DFT results

With GFN1-xTB (tight binding), we obtain for Ga2Al3BAs6 (Cm, No. 8) an elastic Debye temperature of 317.6 K.